DFT results

Crystal  Space group  Theory  Result
CaSc2O4  Cmcm  r2SCAN  electron mass (along a) 0.57 m_e; electron mass (along b) 0.96 m_e; electron mass (along c) 1.9 m_e
Nd₄Si₂O₇S₃  I4₁/amd  r2SCAN  electron mass (in the ab plane) 3.4 m_e; electron mass (along c) 1.1 m_e